DFT results

At the r2SCAN meta-GGA level, an In atom (bonded to 6 O; 3.59 Å from the defect) at interstitial H (charge -1; as H on metal; nearest metals Zn at 1.6 Å, In at 1.8 Å, Ga at 2.5 Å, Zn at 3.0 Å and In at 3.2 Å) in a-InGaZnO4 cooled at a rate of 270 × 10¹² K/s (remark: not checked against measurements; a learned potential made the glass; usually not the lowest form at this charge; without the cell's charged background, about 0.2 eV higher per unit of positive charge; with the core hole its sign may differ) shows an In 1s BE shift (initial state only) vs. mean In BE of the defect-free film of -0.14 eV and an initial-state In 1s core-level shift (CLS) from the same atom's binding energy in the pristine structure of -0.10 eV.
According to r2SCAN meta-GGA, Mg on Ga's site at the intrinsic stacking fault on (111) in GaN in F-43m (charge -1) has a net atomic charge of Mg from Bader analysis, site nearest the fault plane of 1.70 e, a shortest interatomic distance from Mg at the site adjacent to the fault plane (closest site) of 2.033 Å, a Q_Bader(Mg), far from the fault of 1.69 e and a distance between Mg and its closest neighboring atom, far from the fault of 2.031 Å.